bcc SF6 (Im-3m)
functional: r2SCAN+rVV10
theoretical density: 2.62 g/cm³
ΔE vs. competing phases: 13 meV per atom
crystal binding energy relative to isolated atoms: 3.10 eV/atom
experiment: SF6 (phase not stated): density = 2.51 g/cm³ (solid)